Calculated properties

Calculations on a surface O atom (bonded to H and Hf, and to Ti of the adsorbate; donating an H bond to O; 0.1 Å below the adsorbate-free surface's top heavy atom) beside the adsorbed product of the step O-H* + Ti(OiPr)4 → O-Ti(OiPr)3* + iPrOH on hydroxylated monoclinic HfO2(-111), with 2.3 terminal OH, 2.3 bridging OH and 2.3 H2O per nm² (coverage 0.76 per nm²) with HSE06 ΔSCF on r2SCAN+rVV10 geometries (remark: its lab check passed, but had no case like this; the product may have lower forms) yield an O 1s BE (vs. E_vac of the adsorbate-free surface, one-point calibration to experiment) of 535.79 eV and an O 1s BE shift from the substrate signal of 1.07 eV. Calculations on an O atom (bonded to 2 Si of the surface) of reacted SOCl2 (split into Cl2S (with no bond to the surface) and O (on Si)) on Si(100)-(2×1) with one OH and one H coadsorbed on each dimer in a non-alternating arrangement along the row (surface concentration Γ = 0.85 nm⁻²) with HSE06 ΔSCF on r2SCAN+rVV10 geometries (remark: its lab check passed, but had no case like this; the surface is metastable, as it has a lower form; other products may be lower) yield an O 1s BE (vs. E_vac of the adsorbate-free surface, one-point calibration to experiment) of 535.65 eV. Calculations on a surface O atom (bonded to Cu, and to C and Al of the adsorbate; 1.2 Å above the adsorbate-free surface's top heavy atom) beside reacted AlMe3 (split into CH3Al (on O), CH3 (on O) and CH3CuO (with CuO from the slab, with no bond to the surface)) on pristine Cu₂O (111) facet (surface concentration Γ = 0.81 nm⁻²) with r2SCAN ΔSCF on r2SCAN+rVV10 geometries (remark: its lab check passed, but had no case like this; another termination may be more stable; the surface is metastable, as it has a lower form; includes a rearrangement of the slab; other products may be lower) yield an O 1s BE (vs. E_vac of the adsorbate-free surface, one-point calibration to experiment) of 536.45 eV, an O 1s BE shift from the substrate signal of 0.72 eV, an initial-state contribution to the substrate-referenced oxygen 1s binding-energy shift of -0.91 eV and a core-hole screening contribution to the O 1s BE shift relative to the substrate signal of 1.63 eV. Calculations on an O atom (bonded to Mo, and to Y of the surface) of intact adsorbed MoO2Cl2 on bare bixbyite Y2O3(111) (coverage 0.52 per nm²) with HSE06 ΔSCF on r2SCAN+rVV10 geometries (remark: its lab check passed, but had no case like this; partly dissociated, with a bond stretched by over 18%; at best metastable, as a reacted form is lower; less sure, as electrons probably drifted into a level that the hole pulls down) yield an O 1s BE (vs. E_vac of the adsorbate-free surface, one-point calibration to experiment) of 535.97 eV and an O 1s BE shift from the substrate signal of 2.22 eV. With r2SCAN ΔSCF on r2SCAN+rVV10 geometries, we obtain for a surface O atom (bonded to H and Al, and to Hf of the adsorbate; donating an H bond to O; 0.1 Å above the adsorbate-free surface's top heavy atom) beside reacted Hf(NMe2)4 (turned into C8H26HfN4 (with H2 from the slab, on O)) on AlN(0001) with 75% OH and 25% H₂O on the top-layer Al sites (surface concentration Γ = 1.00 nm⁻²) (remark: its lab check passed, but had no case like this; the slab has an unscreened polarization field; the surface is metastable, as it has a lower form; the slab's own field lowers the top's lines by roughly 0.55 eV against the substrate's; other products may be lower) an O 1s BE (vs. E_vac of the adsorbate-free surface, one-point calibration to experiment) of 537.00 eV. With r2SCAN ΔSCF on r2SCAN+rVV10 geometries, we obtain for an O atom (bonded to H and C; donating an H bond to O) of intact adsorbed acetic acid on bare anatase TiO2(101) (coverage 0.86 per nm²) an O 1s BE (vs. E_vac of the adsorbate-free surface, one-point calibration to experiment) of 538.99 eV, an O 1s BE shift from the substrate signal of 3.40 eV, an initial-state contribution to the substrate-referenced oxygen 1s binding-energy shift of 1.36 eV and a core-hole screening contribution to the O 1s BE shift relative to the substrate signal of 2.04 eV. Calculations on an O atom (bonded to C, and to La of the surface; accepting an H bond from O) of intact adsorbed HCOOH on hydroxylated hexagonal La2O3(0001), with 10.0 OH per nm² (coverage 0.83 per nm²) with r2SCAN ΔSCF on r2SCAN+rVV10 geometries (remark: its lab check passed, but had no case like this; one of several forms of this termination; the surface is metastable, as it has a lower form; at best metastable, as a reacted form is lower; a bond of the surface opens; a little less sure, as it converged slowly) yield an O 1s BE (vs. E_vac of the adsorbate-free surface, one-point calibration to experiment) of 534.45 eV. Calculations on a surface O atom (bonded to 3 Zr, and to Zr of the adsorbate; 1.0 Å below the adsorbate-free surface's top heavy atom; one of 2 alike) beside the adsorbed product of the step O-H* + O-Zr(NMe2)3* → (O)2Zr(NMe2)2* + HNMe2 (earlier: Zr(NMe2)4 binds at O-H and loses NMe2 as HNMe2) on surface-hydroxylated m-ZrO₂(-111) (4.5 OH_br/nm²) (surface concentration Γ = 0.75 nm⁻²) with HSE06 ΔSCF on r2SCAN+rVV10 geometries (remark: its lab check passed, but had no case like this; the product may have lower forms) yield an O 1s BE (vs. E_vac of the adsorbate-free surface, one-point calibration to experiment) of 534.27 eV and an O 1s BE shift from the substrate signal of -0.37 eV. Calculations on a surface O atom (bonded to 3 Ru, and to Hf of the adsorbate; 0.3 Å above the adsorbate-free surface's top heavy atom) beside reacted Hf(MeCp)2Me(OMe) (split into C13H17HfO (on O) and CH3 (on Ru)) on O(2×2)/Ru(0001) surface with hcp-site O at 1/4 ML coverage (surface concentration Γ = 0.57 nm⁻²) with r2SCAN ΔSCF on r2SCAN+rVV10 geometries (remark: its lab check passed, but had no case like this; other products may be lower) yield a BE(O 1s) relative to the Fermi edge with single-line experimental calibration of 530.49 eV. Calculations on an O atom (bonded to H and Si, and to Si of the surface) of intact adsorbed SiMe3(OH) on clean NiSi(010) surface (indexed in Pnma with b as the shortest axis) (surface concentration Γ = 0.89 nm⁻²) with PBEsol ΔSCF on r2SCAN+rVV10 geometries (remark: its lab check passed, but had no case like this; the thin slab distorts; the surface is metastable, as it has a lower form) yield a BE(O 1s) relative to the Fermi edge with single-line experimental calibration of 533.43 eV. With HSE06 ΔSCF on r2SCAN+rVV10 geometries, we obtain for a surface O atom (bonded to 2 Ga, and to Ga of the adsorbate; level with the adsorbate-free surface's top heavy atom) beside reacted GaMe3 (split into C2H6Ga (on O) and CH3 (on Ga)) on pristine β-Ga₂O₃(010) (surface concentration Γ = 0.73 nm⁻²) (remark: its lab check passed, but had no case like this; the surface is metastable, as it has a lower form; other products may be lower) an O 1s BE (vs. E_vac of the adsorbate-free surface, one-point calibration to experiment) of 536.21 eV and an O 1s BE shift from the substrate signal of -0.08 eV. Calculations on an O atom (bonded to 2 H, and to In of the surface) of intact adsorbed H2O on pristine InP (110) facet (surface concentration Γ = 0.68 nm⁻²) with PBEsol ΔSCF on r2SCAN+rVV10 geometries (remark: its lab check passed, but had no case like this) yield an O 1s BE (vs. E_vac of the adsorbate-free surface, one-point calibration to experiment) of 538.13 eV. With PBEsol ΔSCF on r2SCAN+rVV10 geometries, we obtain for a surface O atom (bonded to H and Sn, and to Ti of the adsorbate; 0.1 Å above the adsorbate-free surface's top heavy atom) beside the adsorbed product of the step O-H* + TiCl4 → O-TiCl3* + HCl on hydroxylated rutile SnO₂(110), 4.7 OH_t and 4.7 OH_b per nm² (surface concentration Γ = 0.78 nm⁻²) (remark: its lab check passed, but had no case like this; the product may have lower forms) an O 1s BE (vs. E_vac of the adsorbate-free surface, one-point calibration to experiment) of 536.77 eV and an O 1s BE shift from the substrate signal of 0.83 eV. With r2SCAN ΔSCF on r2SCAN+rVV10 geometries, we obtain for a surface O atom (bonded to H and Si, and to In of the adsorbate; donating an H bond to O; level with the adsorbate-free surface's top heavy atom) beside the adsorbed product of the step O-H* + InMe3 → O-InMe2* + CH4 on α-quartz SiO₂(10-10) surface with vicinal silanols at 7.6 per square nanometre (surface concentration Γ = 0.76 nm⁻²) (remark: its lab check passed, but had no case like this; the product may have lower forms) an O 1s BE (vs. E_vac of the adsorbate-free surface, one-point calibration to experiment) of 538.73 eV, an O 1s BE shift from the substrate signal of 0.61 eV, an initial-state contribution to the substrate-referenced oxygen 1s binding-energy shift of 0.55 eV and a core-hole screening contribution to the O 1s BE shift relative to the substrate signal of 0.06 eV. With RPBE ΔSCF on r2SCAN+rVV10 geometries, we obtain for an O atom (in C5H7O2; bonded to C, and to 2 W of the surface) of the adsorbed product of the step Cu(acac)2 → Cu(acac)* + acac* on clean W(110) surface (surface concentration Γ = 0.88 nm⁻²) (remark: its lab check passed, but had no case like this; the product may have lower forms) a BE(O 1s) relative to the Fermi edge with single-line experimental calibration of 531.67 eV. With PBEsol ΔSCF on r2SCAN+rVV10 geometries, we obtain for a surface O atom (bonded to H and 2 Al, and to In of the adsorbate; donating 2 H bonds to O; 0.2 Å above the adsorbate-free surface's top heavy atom) beside intact adsorbed In(acac)3 on hydroxylated α-Al2O3(0001), with 15.3 bridging OH per nm² (coverage 0.73 per nm²) (remark: its lab check passed, but had no case like this) an O 1s BE (vs. E_vac of the adsorbate-free surface, one-point calibration to experiment) of 536.07 eV and an O 1s BE shift from the substrate signal of 1.73 eV.